Computed values

When BaCuAgSnGe (Imm2, no. 44) is calculated with PET-OMAD-S (machine-learned potential) (remark: without LO-TO splitting), the top optical phonon is 191 cm⁻¹. We ran DFT (PBEsol) on Tl3In2Cl2Br3 (Cm, no. 8) (-2.4% biaxial strain parallel to (001)) and found that its volume is 32.8 Å³ per atom. When ordered Ca4Sn0.5Ge0.5P (I4/mmm, no. 139) (P = 2 GPa) is calculated with hybrid DFT (HSE06), the theoretical band gap is 0.00 eV. We ran r2SCAN50 on BaP3 (C2/m) (+2% biaxial strain in the (100) plane) and found that its theoretical smallest direct gap is 3.379 eV.